Computed values

With r2SCAN meta-GGA, we obtain for Nb<sub>2</sub>Se<sub>2</sub>S (P2<sub>1</sub>/m) a ⟨q<sub>Bader</sub>⟩(Nb) of 1.41 e, a ⟨q<sub>Bader</sub>⟩(Se) of -0.89 e and a ⟨q<sub>Bader</sub>⟩(S) of -1.05 e.
Calculations on A15 W<sub>3</sub>Si (Pm-3n) with r2SCAN meta-GGA yield a mean atomic volume of 14.8 A^3/atom.
Calculations on SrFeIrP2 (I-4m2) with r2SCAN meta-GGA yield a shortest Fe–P bond length of 2.31 angstrom, a shortest Ir–P bond length of 2.31 angstrom and a shortest Sr–P bond length of 3.28 angstrom.
Calculations on CaMgPt<sub>2</sub>Ga<sub>2</sub> (P-3m1) with r2SCAN meta-GGA yield a resistivity–mean free path product along the worst axis of 20.6 ×10⁻¹⁶ Ω m².
With r2SCAN+rVV10, we obtain for C<sub>14</sub>H<sub>10</sub>Cl<sub>4</sub>Fe<sub>2</sub>N<sub>8</sub> (P2<sub>1</sub>/c) an elastic constant C<sub>11</sub> of 51.6 GPa, an elastic constant C<sub>12</sub> of 7.4 GPa, an elastic constant C<sub>13</sub> of 12.5 GPa, an elastic constant C<sub>22</sub> of 46.4 GPa, an elastic constant C<sub>23</sub> of 10.5 GPa and an elastic constant C<sub>33</sub> of 32.0 GPa.
With r2SCAN meta-GGA, we obtain for K<sub>2</sub>PbSnO<sub>4</sub> (Pmn2<sub>1</sub>) a density-of-states mass of conduction electrons of 1.2 m_e, a conduction band effective density of states N<sub>c</sub> at 300 K of 3.4e+19 cm^-3, a splitting between the lowest and second-lowest conduction bands of 0.00 eV, a hole eff. mass of 1.0 m_e, a density-of-states mass m<sub>d</sub>* for holes of 8.0 m_e and an effective valence band density of states (300 K) of 5.7e+20 cm^-3.
Calculations on Mg<sub>2</sub>IrAl (P6<sub>3</sub>/mmc) with r2SCAN meta-GGA yield a mean atomic volume of 17.4 A^3/atom.
Calculations on CsKNaAs (P-3m1) with r2SCAN+rVV10 yield a ⟨V<sub>Bader</sub>⟩(Cs) of 42.4 Å³, a ⟨V<sub>Bader</sub>⟩(K) of 24.6 Å³, a ⟨V<sub>Bader</sub>⟩(Na) of 13.4 Å³ and a ⟨V<sub>Bader</sub>⟩(As) of 60.4 Å³.
Calculations on Pa<sub>2</sub>VF<sub>11</sub> (C2/c) with r2SCAN meta-GGA yield a protactinium 6d occupation number per atom of 1.1, a centroid of the occupied Pa 6d PDOS (E<sub>F</sub> = 0) of -7.31 eV, a protactinium 5f occupation number per atom of 1.5, a centroid of the occupied Pa 5f PDOS (E<sub>F</sub> = 0) of -3.62 eV, a vanadium 3d occupation number per atom of 3.2 and a centroid of the occupied V 3d PDOS (E<sub>F</sub> = 0) of -1.42 eV.
Calculations on Tm<sub>4</sub>Zn<sub>5</sub>Ge<sub>6</sub> (Cmc2<sub>1</sub>) with r2SCAN meta-GGA yield a Tm 5d projected DOS at the Fermi level (states/eV per Tm atom) of 0.10, a Zn 3d projected DOS at the Fermi level (states/eV per Zn atom) of 0.004, a Ge 4s projected DOS at the Fermi level (states/eV per Ge atom) of 0.007 and a Ge 4p projected DOS at the Fermi level (states/eV per Ge atom) of 0.080.
Calculations on Rb<sub>4</sub>Th<sub>2</sub>(P<sub>2</sub>Se<sub>6</sub>)<sub>3</sub> (P-1) with r2SCAN+rVV10 yield a selenium 4p occupation number per atom of 4.5 and an occupied Se 4p band centre relative to the VBM of -2.12 eV.
Calculations on Zr<sub>5</sub>CSb<sub>3</sub> (P6<sub>3</sub>/mcm) with r2SCAN meta-GGA yield an average interband contribution to Im(ε) in the 800–2500 nm range of 34.
Calculations on Ba<sub>4</sub>Fe<sub>2</sub>WMoO<sub>12</sub> (C2) with r2SCAN+U yield a hole effective mass along [001] of 9.2 m_e and a hole effective mass along the b axis of 20 m_e.
Calculations on Ba<sub>2</sub>Zn<sub>3</sub>In (Fmmm) with r2SCAN meta-GGA yield a L* value of 74, an a* of 11, a CIELAB b* of 15 and a CIELAB chroma C* of 18.
With r2SCAN+rVV10, we obtain for CsNbSe<sub>3</sub> (Cmc2<sub>1</sub>) a ⟨V<sub>Bader</sub>⟩(Cs) of 35.9 Å³, a ⟨V<sub>Bader</sub>⟩(Nb) of 13.5 Å³ and a ⟨V<sub>Bader</sub>⟩(Se) of 33.9 Å³.
With r2SCAN meta-GGA, we obtain for K<sub>3</sub>TlY<sub>2</sub>O<sub>6</sub> (C2/m) a ⟨V<sub>Bader</sub>⟩(K) of 18.2 Å³, a ⟨V<sub>Bader</sub>⟩(Tl) of 17.0 Å³, a ⟨V<sub>Bader</sub>⟩(Y) of 12.6 Å³ and a ⟨V<sub>Bader</sub>⟩(O) of 15.7 Å³.
With r2SCAN meta-GGA, we obtain for Sn<sub>2</sub>P<sub>2</sub>S<sub>6</sub> (P2<sub>1</sub>/c) a density-of-states mass of conduction electrons of 1.3 m_e, a conduction band effective density of states N<sub>c</sub> at 300 K of 3.8e+19 cm^-3, a splitting between the lowest and second-lowest conduction bands of 0.34 eV, a hole eff. mass of 0.90 m_e, a density-of-states mass m<sub>d</sub>* for holes of 2.7 m_e and an effective valence band density of states (300 K) of 1.1e+20 cm^-3.
With r2SCAN+rVV10, we obtain for La<sub>3</sub>RuI<sub>3</sub> (P2<sub>1</sub>/m) a Drude plasma energy ħΩ_p of 0.78 eV, a v<sub>F</sub>,rms of 2.59 ×10⁵ m/s, a product of resistivity and mean free path of 238 ×10⁻¹⁶ Ω m², a lowest free-carrier plasma energy of 0.25 eV, a maximum plasma frequency of 1.30 eV and a ρ<sub>0λ</sub> along the best axis of 89.8 ×10⁻¹⁶ Ω m².
Calculations on C<sub>5</sub>H<sub>5</sub>NOS (Pna2<sub>1</sub>) with r2SCAN+rVV10 yield an absolute value of the nuclear quadrupole coupling constant of nitrogen of 4.11 MHz, a highest pure quadrupole resonance frequency of nitrogen of 3.19 MHz, a V<sub>zz</sub>(S) of 14.7 ×10²¹ V/m², a S-site field-gradient asymmetry parameter of 0.38, an absolute value of the nuclear quadrupole coupling constant of sulfur of 24.6 MHz and a highest pure quadrupole resonance frequency of sulfur of 12.6 MHz.
Calculations on C<sub>7</sub>H<sub>14</sub>O<sub>2</sub>Cl<sub>2</sub> (P1) with r2SCAN+rVV10 yield a K<sub>0</sub> of 15 GPa.
With HSE06 hybrid DFT, we obtain for SrMoF<sub>6</sub> (R-3) a theoretical direct band gap of 2.37 eV.
Calculations on Rh<sub>2</sub>IrAu (P4/mmm) with r2SCAN meta-GGA yield an absorption cross section per unit volume of a small sphere in water from 400 to 700 nm of 9.4 μm²/μm³ and an absorption cross section per unit volume of a small sphere in water from 700 to 1350 nm of 1.7 μm²/μm³.
With r2SCAN+U, we obtain for AgMnP<sub>2</sub>O<sub>7</sub> (P2<sub>1</sub>/c) a ⟨V<sub>Bader</sub>⟩(Ag) of 19.4 Å³, a ⟨V<sub>Bader</sub>⟩(Mn) of 7.8 Å³, a ⟨V<sub>Bader</sub>⟩(P) of 2.8 Å³ and a ⟨V<sub>Bader</sub>⟩(O) of 14.1 Å³.
With r2SCAN+rVV10, we obtain for K<sub>3</sub>Tl<sub>3</sub>CdI<sub>8</sub> (R-3m) a potassium 3p occupation number per atom of 6.0, an occupied K 3p band centre relative to the VBM of -12.98 eV, a thallium 6s occupation number per atom of 2.0, an occupied Tl 6s band centre relative to the VBM of -3.84 eV, a thallium 6p occupation number per atom of 0.9 and a cadmium 4d occupation number per atom of 10.